DFT results

nickel palladium silicide (Ni3PdSi4) (Pmm2), (120) facet, outermost layer Ni3PdSi4, subsurface Ni3PdSi4; DFT (r2SCAN); work function Φ 4.79 eV
HgIn4Te2Se (10-1) surface (P2/m), outermost layer a half-occupied layer of In, subsurface HgTe; r2SCAN+rVV10; work function Φ 4.30 eV
strontium ruthenium oxide (Sr7Ru6O21) (R3), (01-12) facet, outermost layer SrO (out of SrO2), subsurface SrO2 and Ru; DFT (r2SCAN); work function Φ 3.34 eV
La6SiP4 (001) surface (Cmcm), outermost layer a half-occupied layer of LaSi, subsurface La; r2SCAN+rVV10; work function Φ 2.97 eV
yttrium titanium germanide (YTiGe) (I4/mmm), (101) facet, outermost layer Y, subsurface Ti; DFT (r2SCAN); work function Φ 3.46 eV
ordered Hf0.5Zr0.5N (10-11) surface (R-3m), outermost layer N, subsurface Hf; DFT (r2SCAN); work function Φ 3.49 eV
A15 V3Au (100) surface, outermost layer V2Au, subsurface V; DFT (r2SCAN); work function Φ 4.36 eV
Ba-Bi compound BaBi2 (P21/m), (001) facet, outermost layer Bi, subsurface Ba; r2SCAN+rVV10; work function Φ 3.20 eV